| Formula | Symmetry | Case | Theory | Conduction band minimum below the vacuum level [eV] |
|---|---|---|---|---|
| Ba5Mo2N7 | P-1 | (001) slab, top layer MoN, then BaN, from the bulk band edges | DFT-HSE06 | 1.9 |
| smithsonite (ZnCO3) | R-3c | (10-14) slab, top layer O, then ZnCO, from the bulk band edges | DFT-r2SCAN | 2.9 |
| orthorhombic FeGaO3 | Pna21 | (010) surface, ending in O over half a plane of O and Fe, from the bulk band edges | r2SCAN+U | 4.8 |
| Ba3Y(BO3)3 | R-3 | (11-20) slab, top layer BaO, then Ba, from the bulk band edges | DFT-HSE06 | -1.4 |